Simulation summary

[rev-vdW-DF2] Al(MeCp) adsorbed on Al-terminated D023-ZrAl3(110): change in zero-point energy upon adsorption = 0.03 eV, total net Bader charge summed over the adsorbate atoms = 0.02 e, Δφ on adsorption at 1.47 nm² per adsorbate = -0.52 eV, wavenumber of the stiffest harmonic adsorbate mode = 3147 cm^-1